Simulation summary

- HfRuCuSi2 [I-4m2], +2.25% biaxial strain in the (001) plane: r2SCAN meta-GGA lowest optical phonon at the zone centre (negative if imaginary) 105.4 cm⁻¹
- InAl3P2As2 [Cmm2]: GGA-PBEsol lowest optical phonon at the zone centre (negative if imaginary) 75.16 cm⁻¹, mean lattice thermal conductivity at 300 K 22.47 W/(m K), mean lattice thermal conductivity at 300 K with a single isotope of each element 22.51 W/(m K)
- Br4 Li1 Sc1 [P2/m]: optB88-vdW lowest optical phonon at the zone centre (negative if imaginary) 70.18 cm⁻¹
- As1 O4 Sb1 [I41md]: r2SCAN meta-GGA lowest optical phonon at the zone centre (negative if imaginary) -154.8 cm⁻¹
- Cu3 Hg2 S3 Te2 [R3m]: r2SCAN meta-GGA lowest optical phonon at the zone centre (negative if imaginary) 16.54 cm⁻¹
- Li1 Lu2 O6 Ru1 [P21/c], -0.8% strain applied along the [010] axis: HSE06 hybrid DFT lowest optical phonon at the zone centre (negative if imaginary) 59.31 cm⁻¹
- H6 Pd1 Rb2 [Fm-3m], -1.6% strain applied along the [110] axis: r2SCAN meta-GGA lowest optical phonon at the zone centre (negative if imaginary) 76.52 cm⁻¹, mean electronic relative permittivity 2.668, long-wavelength refractive index (mean over directions) 1.633
- O2 Rb1 Rh1 [R-3m]: DFT-LDA lowest optical phonon at the zone centre (negative if imaginary) 110.8 cm⁻¹
- aluminum diboride (AlB2) [P6/mmm], [11-20] axis strained by +2.4%, remaining dimensions unchanged: DFT-LDA lowest optical phonon at the zone centre (negative if imaginary) 273.2 cm⁻¹
- WMo2S2Se4 [Cm]: GFN1-xTB (tight binding) lowest optical phonon at the zone centre (negative if imaginary) 81.10 cm⁻¹
- Ga1 In3 O12 Sc4 [P-1]: MACE-MPA-0 (machine-learned potential) lowest optical phonon at the zone centre (negative if imaginary) -123.7 cm⁻¹
- Cu7Ge [Fm-3m]: AM05 lowest optical phonon at the zone centre (negative if imaginary) 124.1 cm⁻¹
- ZrMoN [P4/nmm]: GGA-PBEsol lowest optical phonon at the zone centre (negative if imaginary) 135.9 cm⁻¹
- As1 Cd1 Sc1 Se1 [R3m]: GGA-PBEsol lowest optical phonon at the zone centre (negative if imaginary) 33.23 cm⁻¹, mean electronic relative permittivity 8.162, long-wavelength refractive index (mean over directions) 2.857, birefringence (extraordinary less ordinary index) 0.172
- Al2 Mg1 Se4 [I-42m]: PET-MAD-S 1.6 (machine-learned potential) lowest optical phonon at the zone centre (negative if imaginary) 94.72 cm⁻¹
- Bi2 O1 Te2 [C2/m]: rVV10 lowest optical phonon at the zone centre (negative if imaginary) 33.04 cm⁻¹
- In2AlNSb2 [I-4m2]: MACE-MPA-0 (machine-learned potential) lowest optical phonon at the zone centre (negative if imaginary) 47.30 cm⁻¹
- C1 N1 V1 Zr1 [R-3m]: GGA-PBEsol lowest optical phonon at the zone centre (negative if imaginary) 99.17 cm⁻¹
- β-Ti3Au [Pm-3n]: EAM (force field) lowest optical phonon at the zone centre (negative if imaginary) 55.65 cm⁻¹
- Lu1 Se4 Ta1 [P2/c]: BEEF-vdW lowest optical phonon at the zone centre (negative if imaginary) 29.00 cm⁻¹
- B2 Ru2 Tb1 [I4/mmm]: MACE-MPA-0 (machine-learned potential) lowest optical phonon at the zone centre (negative if imaginary) 77.41 cm⁻¹
- Ru1 Si2 Zr2 [Immm], [001] axis strained by +1%, remaining dimensions unchanged: PET-OMat-S (machine-learned potential) lowest optical phonon at the zone centre (negative if imaginary) 147.7 cm⁻¹
- Mg2SSe [P-4m2], +1% biaxial strain in the (100) plane: r2SCAN meta-GGA lowest optical phonon at the zone centre (negative if imaginary) 108.3 cm⁻¹, mean lattice thermal conductivity at 300 K 20.74 W/(m K), lattice thermal conductivity across the c axis at 300 K 22.27 W/(m K), lattice thermal conductivity along the c axis at 300 K 17.68 W/(m K), mean lattice thermal conductivity at 300 K with a single isotope of each element 22.22 W/(m K)
- As1 Ga5 N4 [I-4m2], using the Al5N4As cell parameters: GGA-PBEsol lowest optical phonon at the zone centre (negative if imaginary) 58.60 cm⁻¹
- F2 K1 Tl1 [R-3m]: GGA-PBEsol lowest optical phonon at the zone centre (negative if imaginary) 41.22 cm⁻¹, mean electronic relative permittivity 3.121, long-wavelength refractive index (mean over directions) 1.767, birefringence (extraordinary less ordinary index) -0.153
- Ba2 Ga1 Nb1 O6 [I4/mmm], using the Sr2GaNbO6 cell parameters: r2SCAN meta-GGA lowest optical phonon at the zone centre (negative if imaginary) 145.7 cm⁻¹
- CuC2NH2Br [P-1], +1.2% equibiaxial strain in (010): rVV10 lowest optical phonon at the zone centre (negative if imaginary) 36.49 cm⁻¹
- Mg2YCo2 [I4/mmm]: GGA-PBEsol lowest optical phonon at the zone centre (negative if imaginary) 112.5 cm⁻¹
- BaLi3 [Pmmm]: PET-OMat-S (machine-learned potential) lowest optical phonon at the zone centre (negative if imaginary) 96.96 cm⁻¹
- Mn4 Ru1 Ta1 [F-43m]: BEEF-vdW lowest optical phonon at the zone centre (negative if imaginary) 110.7 cm⁻¹
- Mg2 O4 Sn1 Zn1 [Pmm2]: vdW-DF-cx lowest optical phonon at the zone centre (negative if imaginary) 81.75 cm⁻¹
- Hf2 Na2 O5 [C2/m]: MACE-MPA-0 (machine-learned potential) lowest optical phonon at the zone centre (negative if imaginary) 17.74 cm⁻¹